1. Cl interstitial in amorphous In-Ga-Zn-O (In:Ga:Zn = 4:1:1), site where the defect resides as a chloride anion in charge state -1, Cl coordinated by Zn (2.33 Å), Zn (2.52 Å) and In (2.64 Å), Fermi level at the conduction band minimum, relative to ½Cl2: DD-PBE0 (remark: a learned potential made the glass; not checked against measurements; one site in one model; includes a lasting rearrangement of the glass) formation energy (charge -1) -1.36 eV
2. CHCC(O)O on Ir(100): rev-vdW-DF2 (remark: this method missed its lab check) formation energy (against CH4(g), H2O(g) and H2(g)) 3.59 eV
3. OH/Rh(211) precovered with hfac at a density of 1.7 nm⁻², 1.78 nm² cell, hfac: hexafluoroacetylacetonate: rev-vdW-DF2 (remark: this method missed its lab check on clean surfaces; the layer has a lower arrangement that the search missed; the search may have missed a lower arrangement of the layer) formation energy (against H2O(g) and H2(g)) -0.60 eV
4. interstitial H near the interface of SiO2 on Si(110), 4.4 Å into the amorphous SiO2 from interface 1, bonded to 1 O at charge +1, bonded to 1 Si at charge -1, Fermi level at the VBM of Si, against H2 molecules: HSE06 hybrid DFT (remark: one site in one model; its rebonding leaves an atom further out short of a bond; not checked against measurements) formation energy (charge -1) 1.89 eV
5. interstitial O near the interface of SiO2 on Si0.5Ge0.5(001) strained to Si, 2.4 Å into the amorphous SiO2 from interface 1, bonded to 2 Si at charge 0, bonded to 2 Si at charge -2, Fermi level at the VBM of Si0.5Ge0.5, against O2 molecules: HISS (remark: one site in one model; the defect moves or rebonds away from this site; not checked against measurements) formation energy (charge 0) 1.24 eV
6. SiBrN(CH3)2 adsorbed on the (110) facet of Mo5Si3 with Si as the terminating layer: RPBE//rev-vdW-DF2 (remark: the same calculation in rev-vdW-DF2 missed its lab check) formation energy (against CH4(g), NH3(g), SiH4(g), HBr(g) and H2(g)) 1.01 eV
7. CH2CH2OH adsorbed on Ru(0001) already carrying 11.8 F adatoms per square nanometre, 1.02 nm² of surface per periodic cell: r2SCAN+rVV10//rev-vdW-DF2 (remark: the same calculation in rev-vdW-DF2 missed its lab check on clean surfaces) formation energy (against CH4(g), H2O(g) and H2(g)) 1.59 eV, change in adsorption energy from the clean surface (positive if weaker) 0.42 eV
8. nitrogen-on-oxygen substitutional defect in amorphous indium-gallium-zinc oxide (In:Ga:Zn molar ratio of 3:1:2), original O coordination: 2 Zn at 1.93 and 2.22 Å, 2 In at 2.17 and 2.26 Å, electron chemical potential at the CBM, referred to half a molecule each of N2 and O2: r2SCAN meta-GGA (remark: a learned potential made the glass; not checked against measurements, and a related check on crystals missed; one site in one model; includes a lasting rearrangement of the glass) formation energy (charge +1) 5.07 eV
9. atomic Al adsorbed on Al/Ir-terminated IrAl(110) precovered with 3.9 Al per nm², 1.02 nm² of surface per periodic cell: optB88-vdW//rev-vdW-DF2 (remark: the same calculation in rev-vdW-DF2 missed its lab check on clean surfaces) formation energy (against Al(s)) -0.23 eV, change in adsorption energy from the clean surface (positive if weaker) 0.68 eV
10. interstitial H near the interfaces of ZrO2 on an interfacial SiO2 layer on Si(001), 1.4 Å into the amorphous SiO2 from interface 2, the first interface of SiO2 with ZrO2, bonded to 1 O at charge +1, bonded to 3 Zr at charge -1, Fermi level at the VBM of Si, against H2 molecules: r2SCAN meta-GGA (remark: one site in one model; its depth differs with its charge; not checked against measurements) formation energy (charge -1) 1.16 eV
11. SiH2Cl adsorbate on a tetragonal WSi2(112) slab with Si termination and a pre-existing Si adlayer of 14.5 atoms/nm², 1.24 nm² of surface per periodic cell: r2SCAN+rVV10//rev-vdW-DF2 (remark: the same calculation in rev-vdW-DF2 missed its lab check on clean surfaces; the surface itself rearranges; the search may have missed a lower arrangement of the layer) formation energy (against SiH4(g), HCl(g) and H2(g)) -1.94 eV, change in adsorption energy from the clean surface (positive if weaker) -0.14 eV
12. interstitial O near the interface of amorphous HfO2 on amorphous InGaZn4O7, 0.5 Å into the amorphous InGaZn4O7 from interface 1, bonded to 2 O at charge +2, bonded to 2 Hf + 1 Zn at charge -2, Fermi level at the VBM of amorphous InGaZn4O7, against O2 molecules: HSE06 hybrid DFT (remark: one site in one model; the defect moves or rebonds away from this site; not checked against measurements) formation energy (charge 0) 0.48 eV, formation energy (charge -1) 2.67 eV
13. atomic H adsorbed on Co/Si-terminated CoSi(100) precovered with 1.3 iPr-amd per nm², 1.56 nm² cell, iPr-amd: N,N'-diisopropylacetamidinate: r2SCAN+rVV10//rev-vdW-DF2 (remark: the same calculation in rev-vdW-DF2 missed its lab check on clean surfaces; the slab's lower magnetic state isn't used) formation energy (against H2(g)) -0.33 eV
14. adsorbed SiHI2 on the mixed Ru/Si-terminated (110) surface of CsCl-type RuSi with a precoverage of 7.2 Cl atoms per nm², 0.97 nm² of surface per periodic cell: optB88-vdW//rev-vdW-DF2 (remark: the same calculation in rev-vdW-DF2 missed its lab check on clean surfaces; the layer rearranges into a higher form than its reference, and a lower one may exist) formation energy (against HI(g), SiH4(g) and H2(g)) -2.03 eV, change in adsorption energy from the clean surface (positive if weaker) 1.42 eV
15. Ga vacancy near the Al2O3/As-terminated In0.5Ga0.5As(001) interface, 2.4 Å into the In0.5Ga0.5As from interface 1, the upper As-terminated (001) face of In0.5Ga0.5As against Al2O3, at a site bonded to 4 As, Fermi level at the VBM of In0.5Ga0.5As, against α-Ga: HISS (remark: one site in one model; the defect moves or rebonds away from this site; a hybrid's energy for a metal is a doubtful reference; not checked against measurements) formation energy (charge +1) 1.97 eV
16. Ga vacancy near the interface of Si3N4 on polar Al0.25Ga0.75N, 3.9 Å into the Al0.25Ga0.75N from interface 2, the N face, (000-1), of Al0.25Ga0.75N against Si3N4, at a site bonded to 4 N, Fermi level at the VBM of Al0.25Ga0.75N, against α-Ga: HSE06 hybrid DFT (remark: one site in one model; the defect moves or rebonds away from this site; not converged with the cell's size; a hybrid's energy for a metal is a doubtful reference; not checked against measurements) formation energy (charge -3) 13.77 eV
17. interstitial H near the interface of SiO2 on relaxed Si0.25Ge0.75(001), 1.2 Å into the amorphous SiO2 from interface 2, bonded to 1 Ge at charge +1, bonded to 1 Si at charge -1, Fermi level at the VBM of Si0.25Ge0.75, against H2 molecules: HISS (remark: one site in one model; not checked against measurements) formation energy (charge +1) 0.93 eV
18. interstitial H near the interface of Al2O3 on In-terminated InP(001), 4.4 Å into the amorphous Al2O3 from interface 1, the upper cation-terminated (001) face of InP against Al2O3, bonded to 1 O at charge +1, bonded to 2 Al at charge -1, Fermi level at the VBM of InP, against H2 molecules: HISS (remark: one site in one model; its depth differs with its charge; not checked against measurements) formation energy (charge +1) -2.31 eV
19. Ru(tmm)(CO)2 adsorbed on Al/Ru-terminated RuAl(110), tmm: trimethylenemethane: RPBE//rev-vdW-DF2 (remark: the same calculation in rev-vdW-DF2 missed its lab check) formation energy (against Ru(s), CH4(g), H2O(g) and H2(g)) 7.81 eV
20. interstitial C near the interface of HfO2/SiO2 on Si(001) (model 2), 0.1 Å into the amorphous SiO2 from interface 3, the second interface of SiO2 with HfO2, bonded to 2 O + 1 Si at charge +2, bonded to 1 Hf + 1 O + 1 Si at charge -1, Fermi level at the VBM of Si, against graphite: HSE06 hybrid DFT (remark: one site in one model; includes a wider rearrangement of the stack; not checked against measurements) formation energy (charge 0) 3.99 eV, formation energy (charge -1) 5.12 eV
21. H atom in an interstitial position near the boundary between monoclinic ZrO2(001) and amorphous SiO2, d = 6.8 Å from interface 2 into the a-SiO2, q = +1: bonded to 1 O, q = -1: bonded to 1 Si, Fermi level at the valence-band maximum of monoclinic ZrO2, relative to H2 molecules: HISS (remark: one site in one model; not checked against measurements) formation energy (charge 0) 2.33 eV, formation energy (charge -1) 6.79 eV
22. HCOO adsorbed on Mo(321) precovered with 5.4 I per nm², 1.11 nm² cell: r2SCAN+rVV10//rev-vdW-DF2 (remark: the same calculation in rev-vdW-DF2 missed its lab check on clean surfaces; the layer rearranges into a higher form than its reference, and a lower one may exist) formation energy (against H2O(g), CH4(g) and H2(g)) 0.87 eV, change in adsorption energy from the clean surface (positive if weaker) 1.26 eV
23. an O vacancy in amorphous In-Sn oxide (In:Sn = 9:1), mean over sites, Fermi level at the conduction band minimum, against ½O2: DD-PBE0 (remark: a learned potential made the glass; not checked against measurements) formation energy (charge +2) 2.17 eV
24. SiH2I* on Ni/Si-terminated NiSi(111) with 1.9 EtCp/nm², 1.54 nm² of surface per periodic cell: optB88-vdW//rev-vdW-DF2 (remark: the same calculation in rev-vdW-DF2 missed its lab check on clean surfaces) formation energy (against SiH4(g), HI(g) and H2(g)) -1.97 eV
25. extra C atom at an interstitial site near the SiO2/Si3N4 interface, 1.3 Å into the amorphous SiO2 from interface 2, bonded to 1 N + 1 O + 1 Si at charge +2, bonded to 1 O + 2 Si at charge -2, Fermi level at the VBM of amorphous Si3N4, against graphite: r2SCAN meta-GGA (remark: one site in one model; not checked against measurements) formation energy (charge -1) 4.55 eV, formation energy (charge -2) 7.68 eV
26. NiCl* on Al/Ni-terminated NiAl(110) precovered with 3.2 CH3CH(CH2)CH3/nm², 0.94 nm² of surface per periodic cell: optB88-vdW//rev-vdW-DF2 (remark: the same calculation in rev-vdW-DF2 missed its lab check on clean surfaces) formation energy (against Ni(s), HCl(g) and H2(g)) -0.81 eV, change in adsorption energy from the clean surface (positive if weaker) -0.22 eV
27. NiCp adsorbed on Al-terminated Ni2Al3(10-11): RPBE//rev-vdW-DF2 (remark: the same calculation in rev-vdW-DF2 missed its lab check) formation energy (against Ni(s), CH4(g) and H2(g)) 4.66 eV
28. cyclo[CH2CH2CH2CH2CH] ring on Al-terminated D0₂₃-structured ZrAl3(110): rev-vdW-DF2 (remark: this method missed its lab check) formation energy (against CH4(g) and H2(g)) 3.52 eV
29. substitutional zinc (Zn_Al) near the interface in an amorphous Al2O3-on-In3GaZn2O8 stack, both layers amorphous, 4.8 Å into the amorphous Al2O3 from interface 2, at a site bonded to 5 O, Fermi level at the VBM of amorphous In3GaZn2O8, against hcp Zn and fcc Al: HSE06 hybrid DFT (remark: one site in one model; a hybrid's energy for a metal is a doubtful reference; not checked against measurements) formation energy (charge -1) 6.75 eV
30. substitutional carbon (C_Al) near the interface in an amorphous Al2O3-on-InGaZnO4 stack, both layers amorphous, 0.1 Å into the amorphous Al2O3 from interface 2, at a site bonded to 4 O, Fermi level at the VBM of amorphous InGaZnO4, against graphite and fcc Al: HSE06 hybrid DFT (remark: one site in one model; includes a wider rearrangement of the stack; not converged with the cell's size; a hybrid's energy for a metal is a doubtful reference; not checked against measurements) formation energy (charge +1) 2.74 eV
31. SiH2I on Si-terminated tetragonal MoSi2(112) with 2.4 (CH3)3CN nm⁻² preadsorbed, 1.65 nm² of surface per periodic cell: optB88-vdW//rev-vdW-DF2 (remark: the same calculation in rev-vdW-DF2 missed its lab check on clean surfaces) formation energy (against SiH4(g), HI(g) and H2(g)) -1.48 eV
32. ring species CH(SiH)CHCHCHCH adsorbed on HfSi(210) with Si as the outermost layer (b axis shortest, a axis longest): RPBE//rev-vdW-DF2 (remark: the same calculation in rev-vdW-DF2 missed its lab check) formation energy (against SiH4(g), CH4(g) and H2(g)) 6.43 eV